Simulation summary

TaNiBiO6 in P42nm
functional: r2SCAN+U
bismuth phonon band centre: 157 cm-1
nickel phonon band centre: 212 cm-1
tantalum phonon band centre: 161 cm-1
oxygen phonon band centre: 432 cm-1